DFT results

[PBE0-D3(BJ) on r2SCAN+rVV10 geometries] vitreous GeS₂, reaction S-S + HBr → S-Br + H-S of one molecule with one S-S bond, one 2.05 Å site chosen for a low transition-state energy, attacked S having 1 S and 1 Ge nearest neighbours, leaving S having 1 S and 1 Ge, at an angle of 101° to the bond (remark: the same calculation in r2SCAN+rVV10 missed its lab check on reaction energies; a learned potential made the glass): reaction energy relative to the gas-phase molecule and the pristine glass (negative = exothermic) = -0.27 eV
[RPBE//rev-vdW-DF2] reaction H2* + Cl* → HCl* + H* on Si-terminated PtSi(011) (axes b < a < c) precovered with 6.3 Cl per nm², 1.58 nm² surface supercell (remark: not checked against measurements; the layer rearranges into a higher form than its reference, and a lower one may exist; the surface itself rearranges): reaction energy for separately adsorbed reactants and products = -0.30 eV
[rev-vdW-DF2//r2SCAN+rVV10] otherwise adsorbate-free InAs(110) surface, reaction In(CH3)2* → InCH3* + CH3* (decomposition of an adsorbed fragment; the group's CH3 moves to a surface In atom that is three or more bonds from its site, and its In atom bonds to a surface In atom that is bonded to its site) at two bonded surface atoms (In-CH3 and As-In(CH3)2), surface cell area 1.57 nm² (remark: not checked against measurements): net energy change on reaction, ΔE = 0.30 eV, E_rxn to the product, at the best site located = 0.12 eV
[rev-vdW-DF2] elementary step C₂H₄* + * → CH₂CH* + H* on NiAl(100) with Al termination (remark: not checked against measurements): reaction energy for separately adsorbed reactants and products = 0.12 eV